Simulation summary

Crystal & Space group & Case & Theory & Remark & Result \\
\hline
Hf2TiS3Se3 & P3m1 & -2.4% biaxial strain in the (0001) plane & PBE+D3(BJ) & - & energy relative to the unstrained cell 11.96 meV/atom; mean in-plane stress, positive in tension -3.631 GPa \\
defect chalcopyrite HgGa2S4 & I-4 & +2% uniaxial strain along [001] & CHGNet 0.3.0 (machine-learned potential) & - & energy relative to the unstrained cell 0.412 meV/atom; uniaxial stress, positive in tension 0.324 GPa \\
ThGeO$_4$ (thorium germanate) & I4$_1$/a & +1.5% biaxial strain in the (001) plane, other dimensions held & PET-OMat-S (machine-learned potential) & - & energy relative to the unstrained cell 7.313 meV/atom; mean in-plane stress, positive in tension 5.819 GPa \\
SnGeSi$_{12}$ & R3m & +0.75% biaxial strain in the (0001) plane & GFN1-xTB (tight binding) & - & energy relative to the unstrained cell 1.216 meV/atom; mean in-plane stress, positive in tension 1.177 GPa \\
Ge2Sb2Te5 & Cm & +1% biaxial strain in the (001) plane & SevenNet-l3i5 (machine-learned potential) & - & energy relative to the unstrained cell 1.380 meV/atom; mean in-plane stress, positive in tension 0.676 GPa \\
K2HgO2 & I4/mmm & -0.5% uniaxial strain along [110] & PBE+SOC & - & energy relative to the unstrained cell 0.103 meV/atom; uniaxial stress, positive in tension -0.309 GPa \\
ordered GeSe$_{0.5}$Te$_{0.5}$ & Cm & +3.6% shear strain between [100] and [010] & r²SCAN & doubtful: a label or description may not fit the structure that was computed & energy relative to the unstrained cell 1.651 meV/atom; shear stress 0.553 GPa \\
VAl & P-6m2 & +4.5% biaxial strain in the (0001) plane & PET-OMat-S (machine-learned potential) & - & energy relative to the unstrained cell 48.00 meV/atom; mean in-plane stress, positive in tension 10.46 GPa \\
SmCo2Al3 & P6/mmm & +1.5% biaxial strain in the (0001) plane, other dimensions held & SevenNet-l3i5 (machine-learned potential) & - & energy relative to the unstrained cell 5.207 meV/atom; mean in-plane stress, positive in tension 3.325 GPa \\
rock-salt calcium selenide & Fm-3m & -1.2% uniaxial strain along [111] & LDA & - & energy relative to the unstrained cell 0.854 meV/atom; uniaxial stress, positive in tension -0.922 GPa \\
antiperovskite Y$_3$InC & - & +2.4% biaxial strain in the (110) plane & PBEsol & - & energy relative to the unstrained cell 14.55 meV/atom; mean in-plane stress, positive in tension 4.252 GPa \\
InAlO$_3$ & R3m & -1% biaxial strain in the (11-20) plane & MACE-MPA-0 (machine-learned potential) & - & energy relative to the unstrained cell 1.989 meV/atom; mean in-plane stress, positive in tension -2.837 GPa \\